Task: estimate the GGA-PBE result for intermetallic YNi₄Al (P6̄m2, #187) (-1% biaxial strain in the (10-10) plane).
Answer: volume 14.1 Å³/atom